crystal & space group & theory & bulk elastic modulus [GPa] \\
\hline
TlInBiH & #156 & r²SCAN+rVV10 & 29 \\
Pb$_{5}$CdSeTe$_{5}$ & #156 & GFN1-xTB (tight binding) & 78 \\